Simulation summary

rhombohedral BaSr3O3 (R3m, rhombohedral) / MACE-MPA-0+D3(BJ) (machine-learned potential) / transverse speed of sound in a polycrystal 1.704 km/s / elastic Debye temperature 187.3 K
trigonal CrHfAs2 (P-3m1, trigonal) / DFT (LDA) / magnetic moment 0.00 μB per atom
rhombohedral Ga2Al2BP5 (R3m, rhombohedral) / PET-OMat-S (machine-learned potential) / shear modulus (Hill average) 51.75 GPa / Young's modulus (Hill average) 129.6 GPa / elastic constant C11 155.6 GPa / elastic constant C12 51.90 GPa / elastic constant C13 44.32 GPa / elastic constant C33 193.4 GPa
tetragonal Y2FeZnC (P4/mmm, tetragonal), +3.6% uniaxial deformation along [110] / hybrid DFT (HSE06) / volume 18.0 Å³ per atom
La2CSe (P63/mmc) / mBEEF / electron effective mass 0.36 electron masses
ZrWN (P31m) / MACE-MPA-0 (machine-learned potential) / volume 14.1 Å³ per atom
cubic PdCuZn2 (Fm-3m, cubic) / AM05 / density of states within about 0.2 eV of the Fermi level 0.303 states/eV per atom / mean Fermi velocity 11.27 10⁵ m/s
cubic Ba2AlBiO6 (Fm-3m, cubic) / SevenNet-0 (machine-learned potential) / volume 14.1 Å³ per atom